Simulation summary

1. tetragonal TiIr2Ga (space group I4/mmm), -2% uniaxial strain along [001]: hybrid DFT (HSE06) average volume per atom 14 Å³/atom
2. orthorhombic Hf4TiPt3 (space group Cmmm): LAK electronic DOS in a window of about ±0.2 eV centered on the Fermi energy 1.229 states/eV per atom